Computed values

r2SCAN run on CoRh2Pd12 (C2/m) finished: mean bond length at the Rh site for 12-fold coordination = 2.718 Å, mean bond length at the Co site for 12-fold coordination = 2.711 Å
r2SCAN run on Pd2Rh7Ni (No. 5) finished: mean bond length at the Rh site for 12-fold coordination = 2.685 Å, mean bond length at the Ni site for 12-fold coordination = 2.665 Å
r2SCAN run on Pt2RhCo5V4 (No. 8) finished: mean bond length at the Rh site for 12-fold coordination = 2.606 Å, mean bond length at the Co site for 12-fold coordination = 2.577 Å
r2SCAN run on Rh3Ru3Ta2 (No. 6) finished: mean bond length at the Rh site for 12-fold coordination = 2.737 Å, mean bond length at the Ru site for 12-fold coordination = 2.732 Å
r2SCAN run on Rh2CoNb3 (No. 12) finished: mean bond length at the Rh site for 12-fold coordination = 2.780 Å, mean bond length at the Co site for 12-fold coordination = 2.767 Å
r2SCAN run on Rh4CoRuMoTa (No. 38) finished: mean bond length at the Rh site for 12-fold coordination = 2.694 Å
r2SCAN run on Co10Rh3Ir3 (No. 5) finished: mean bond length at the Rh site for 12-fold coordination = 2.622 Å, mean bond length at the Ir site for 12-fold coordination = 2.600 Å